{"compound": "ferroelectric LiTaO3", "space_group": "R3c", "method": "GGA-PBEsol", "formation energy [eV/atom]": -2.8, "measured": "formation enthalpy = -1419.2 kJ/mol (hexagonal, 298 K)"}
{"compound": "BaCoO2", "space_group": "P3121", "system": "neutral vacancy on the Co sublattice, 36-atom cell", "method": "vdW-DF2", "net spin magnetic moment per cell [μB]": 26, "maximum atom-resolved spin moment [μB]": 2.538}
{"compound": "FeCoNi2", "space_group": "P4/mmm", "method": "r²SCAN", "N(E) within ~0.4 eV of EF [states/eV per atom]": 0.566, "spin polarization near the Fermi level [%]": -52.28, "maximum atom-resolved spin moment [μB]": 2.963}
{"compound": "Ag7Cu", "space_group": "P-1", "system": "neutral Ag vacancy (site 4 of 4), 24-atom cell", "method": "LDA", "remark": "doubtful: the k-mesh, or the interpolation on it, may be too coarse", "N(E) within ~0.4 eV of EF [states/eV per atom]": 0.259}
{"compound": "Mn2Ga2Se5", "space_group": "P-3m1", "method": "r²SCAN+rVV10", "remark": "not the ground state", "cell parameter a [Å]": 3.865, "c lattice constant [Å]": 16.01, "calculated density [g/cm³]": 5.163, "average nearest-neighbour interatomic distance [Å]": 2.471, "average spacing between neighboring layers [Å]": 16.01}
{"compound": "Ca10LiIn", "space_group": "P-1", "method": "vdW-DF-cx", "remark": "doubtful: it includes the strain energy of another functional's geometry", "formation energy [eV/atom]": -0.1}
{"compound": "CuBSe2", "space_group": "Pna21", "system": "(010) face, 3.7 Å film", "method": "HLE16", "theoretical band gap [eV]": 1.9}
{"compound": "B1 CdS", "system": "Gd at the Cd position, 1 in 16", "method": "optPBE-vdW", "remark": "doubtful", "substitutional energy [eV]": -3.9}
{"compound": "Sr4CaS5", "space_group": "I4/mmm", "method": "r²SCAN", "cell parameter a [Å]": 4.233, "c lattice constant [Å]": 29.86}
{"compound": "Zr5TaN6", "space_group": "Pm", "method": "r²SCAN+D3(BJ)", "N(E) within ~0.4 eV of EF [states/eV per atom]": 0.305}
{"compound": "Ca2Pt3CuAl4", "space_group": "C222", "system": "Cd at the Al position (site 1 of 3), 1 in 12", "method": "PET-OMat-S (machine-learned potential)", "substitutional energy [eV]": 1.2}
{"compound": "PtPd4InGe", "space_group": "P4/mmm", "method": "GGA-PBEsol", "N(E) within ~0.4 eV of EF [states/eV per atom]": 0.493}
{"compound": "Sr2Mg6Sn3", "space_group": "P31m", "system": "neutral Sn-on-Sr antisite, 33-atom cell", "method": "HSE", "N(E) within ~0.4 eV of EF [states/eV per atom]": 0.274}
{"compound": "Y4AuCu2Zn", "space_group": "R-3m", "system": "(10-10) surface, 7.1 Å film", "method": "LDA", "remark": "doubtful: it includes the strain energy of another functional's geometry", "specific surface energy [J/m²]": 1.4}
{"compound": "TaO2F", "space_group": "Imma", "system": "Hf at the Ta position, 1 in 8", "method": "MACE-MPA-0 (machine-learned potential)", "substitutional energy [eV]": -0.5}
{"compound": "MgPd5Te", "space_group": "P4/mmm", "system": "I substituting for Te, 1 in 4", "method": "SevenNet-l3i5 (machine-learned potential)", "substitutional energy [eV]": 1.3}
{"compound": "ZrTiGe2O8", "space_group": "Cmm2", "system": "(010) face, 9.8 Å film", "method": "HISS", "theoretical band gap [eV]": 3.7}
{"compound": "MgTi5N6", "space_group": "C2/m", "system": "(010) face, 4.5 Å film", "method": "GGA-PBEsol", "specific surface energy [J/m²]": 3.6}
{"compound": "PtGeTe", "space_group": "P213", "system": "(001) surface, 9.4 Å film", "method": "EV93", "valence band maximum below the vacuum level [eV]": 4.2}
{"compound": "Zr5Ti2N7", "space_group": "I4/mmm", "system": "Nb substituting for Ti, 25% Nb", "method": "LDA", "N(E) within ~0.4 eV of EF [states/eV per atom]": 0.396}
{"compound": "Ta2MoN3", "space_group": "Pmc21", "system": "neutral N vacancy (next to 5 Ta), 24-atom cell", "method": "GGA-PBEsol", "N(E) within ~0.4 eV of EF [states/eV per atom]": 0.500}
{"compound": "AgAuS2", "space_group": "C2/m", "system": "(010) face, 7.2 Å film", "method": "HISS", "remark": "doubtful: it includes the strain energy of another functional's geometry", "specific surface energy [J/m²]": 1.2}
{"compound": "Mg2AuAg", "space_group": "Fm-3m", "system": "(110) face, 18.5 Å film", "method": "LDA", "N(E) within ~0.2 eV of EF [states/eV per atom]": 0.311}
{"compound": "ScZr4Ru5", "space_group": "P4/mmm", "system": "(110) surface, 6.8 Å film", "method": "HSE", "N(E) within ~0.2 eV of EF [states/eV per atom]": 0.639}